Computed values

We ran HISS on self-localized holes in the peroxide configuration (q = +2) in an amorphous Ga-Zn-O network with 2 Ga to every 1 Zn (on atoms up to a few Å from a valence-band-edge O atom initially bound to Ga at 1.82 Å and to Zn at 1.90 and 1.94 Å) (remark: a learned potential made the glass; not checked against measurements, and a related check on crystals missed; one site in one model) and found that its transition level below conduction band (+2/0) is 2.70 eV and its transition level above valence band (+2/0) is 1.54 eV.

We ran ωB97M-V//ωB97X-D3(BJ) on the gas-phase ion-pair formation e⁻ + BH2(SiMe3) → BH2⁻ + SiMe3⁺ + e⁻ (remark: not checked against measurements; a ground state's spin is unsure) and found that its thermochemical threshold energy at 0 K is 9.57 eV.

We ran RPBE//r2SCAN+rVV10 on the reaction AsH3(g) + H* → AsH2* + H2(g) (exchange with a surface group; the two bonds swap partners) at a surface Ge atom on H-covered Ge(111) (in-plane supercell area 1.25 nm²) (remark: not checked against measurements) and found that its activation barrier (from the adsorbed state) is 1.73 eV, its transition-state energy (relative to the separated reactants) is 1.86 eV, its reverse barrier (from the adsorbed products) is 2.13 eV and its overall barrier (largest rise from any state to a later one, desorption included) is 1.86 eV.

We ran optB88-vdW//r2SCAN+rVV10 on the reaction NH2* + tBuCOOH → O2CtBu* + NH3 (tBuCOOH = pivalic acid) on amorphous Si3N4 with 4.3 NH2 and 4.3 NH per 100 Å² of surface (in-plane cell area 1.16 nm²) (remark: r2SCAN+rVV10 missed its lab check on barriers; its edge-sharing tetrahedra may be unusually reactive; one patch of a glass that a learned potential made; the slab has a lower form) and found that its activation barrier (from the adsorbed state) is 0.74 eV and its transition-state energy (relative to the separated reactants) is -0.40 eV.